Compound & Space group & Theory & Total DOS at the Fermi energy [per eV per atom] \\
\hline
rock-salt SnTe & Fm-3m & r2SCAN+rVV10 & 0.002 \\
Li4CaMg4 & I4/mmm & DFT (r2SCAN) & 0.436 \\
VO2 & Pbca, no. 61 & DFT (r2SCAN) & 0.069 \\
Rh2Pd6ZnIn7 & Fd-3m, no. 227 & r2SCAN+rVV10 & 0.32 \\
Ca7Ag24AuF48 & Cmm2 & DFT (r2SCAN) & 0.127 \\
Pd2IrTe3 & Pnma, no. 62 & DFT (r2SCAN) & 0.675 \\
Ta3NbN4 & P-6m2 & DFT (r2SCAN) & 0.035 \\
BaLaPd4GeSi3 & P4/mmm & DFT (r2SCAN) & 0.53 \\
MgSc8SiS10 & P-1, no. 2 & DFT (r2SCAN) & 0.245 \\